Computed values

Q: What does HSE06+D3(BJ) give for VTeS [P2/m] (spins ferromagnetic)?
A: The heat of formation is -0.80 eV per atom.

Q: What does rVV10 give for C₂₂H₁₄N₂O₂S [C2/c] (+1.6% biaxial strain in the (100) plane) (remark: doubtful)?
A: The orientationally averaged effective hole mass (harmonic average) is 6.321 m_0.

Task: estimate the MACE-MPA-0 (machine-learned potential) result for intermetallic La₃PdNi₂ [P4/mmm].
Answer: heat of formation -0.42 eV per atom

Q: What does MACE-MPA-0 (machine-learned potential) give for Co2PtNi3 [R-3m] (remark: without LO-TO splitting)?
A: The highest-frequency Γ mode without LO–TO splitting is 263 1/cm.